When NiAlBO4 [Pnma, no. 62] is calculated with r2SCAN+U, the formation energy from the elements is -2.55 eV/atom.

We ran r²SCAN on Ti$_{3}$Ru$_{2}$Os$_{2}$Sb$_{2}$ [R-3m, rhombohedral] and found that its formation energy from the elements is -0.55 eV/atom.

When Ni$_{3}$IrO$_{5}$ [C2/m, monoclinic] is calculated with r2SCAN+U, the formation energy from the elements is -1.02 eV/atom.

We ran r2SCAN+rVV10 on BiRh$_{3}$S$_{6}$ [P6$_{3}$/m, hexagonal] and found that its formation energy from the elements is -0.39 eV/atom.

We ran r²SCAN on zinc-blende MgSe [F-43m] and found that its formation energy from the elements is -1.47 eV/atom. Experimentally, MgSe (phase not stated) has a formation enthalpy of -1.41 eV/atom (298 K).

We ran r2SCAN+rVV10 on CuZnCoFeS$_{4}$ [Pc, monoclinic] and found that its formation energy from the elements is -0.60 eV/atom.

We ran r²SCAN on Fe$_{3}$Ga$_{5}$O$_{12}$ [P-3m1, trigonal] and found that its formation energy from the elements is -1.83 eV/atom.

When Sr2YMn2FeO9 [P2_1/c] is calculated with r2SCAN+U, the formation energy from the elements is -2.64 eV/atom.